Calculated properties

- CaNd2Te4 in I-42d: r2SCAN+rVV10 B_0 50 GPa
- HgIn4Te3 in P-43m, (111)-oriented surface: r2SCAN+rVV10 E_surf 0.35 J/m2
- CaRhAs2 in Cmcm, neutral Ca vacancy defect, Ca-rich regime: r²SCAN formation enthalpy 3.65 eV
- Sr7CrTi6Ir2O24 in Cm: HSE06 computed band-gap energy 1.38 eV
- CaLaAlO4 in I4mm: HSE06 computed band-gap energy 4.57 eV
- Ba2Si3O8 in P21, (102)-oriented surface: r²SCAN IP 3.91 eV
- SrV4O10 in P-1: r2SCAN+U (remark: the magnetic order is undecided) total magnetic moment per atom 0.13 μB per atom
- La7Cu16NiO32 in P1: r2SCANh volume 11.7 Å³/atom
- EuO in Fm-3m: r²SCAN shear modulus of elasticity 65 GPa, modulus of elasticity in tension 163 GPa
- Cd4Te3Se in Pmm2: r²SCAN ΔH_f -0.61 eV/atom
- KNa3Al4Se6 in C2/m: r2SCAN+rVV10 B_0 33 GPa
- Fe4AlSi3 in P4/mmm, Si self-interstitial: r²SCAN excess volume of the cell with one added Si atom over the pristine cell 26.7 Å³, change in total magnetic moment of the cell on adding one Si atom 3.2 μB